wurtzite GaN [P63mc], Si on Ga's site next to a vacancy of Ga, charge -1, C1 symmetry by HSE06 at r²SCAN's lattice (remark: the defect has a further local mode, which wasn't calculated) -> smallest bond length r(Si–N) at the defect centre 1.692 Å
pristine Co(0001), Si atom (in C5H16NSi2; bonded to N and 3 C) of reacted SiMe3(NHSiMe3) (split into C5H16NSi2 (on Co) and CH3 (on Co)), coverage 0.68 per nm² by r²SCAN+rVV10 (remark: other products may be lower) -> r(Si-N) 1.78 Å, d_min(Si–C) 1.86 Å, length of the longest silicon–carbon bond 1.87 Å, height relative to the topmost heavy atom of the surface before adsorption 3.6 Å
wurtzite aluminum nitride, defect pair of a substitutional Si impurity at the Al site and a substitutional Si impurity at the Al site, charge 0, C1 but nearly Cs symmetry by RPBE at r²SCAN's lattice -> smallest bond length r(Si–N) at the defect centre 1.723 Å, average distance to 3 neighbouring N atoms from the defect Si whose closest N is further away 1.795 Å